Calculated properties

Crystal, Symmetry, System, Method, Lattice constant a [Å], Lattice constant c [Å], Density [g/cm³], Mean distance to the nearest neighbour [Å], Shortest distance from S to its first shell of neighbours [Å], Longest distance from S to its first shell of neighbours [Å]
VSn2S3Se3, "P3m1, no. 156", uniaxial strain ∥ [1-100]: -3.6%, PBE+D3(BJ), 3.531, 17.67, 5.287, 2.536, 2.530, 2.573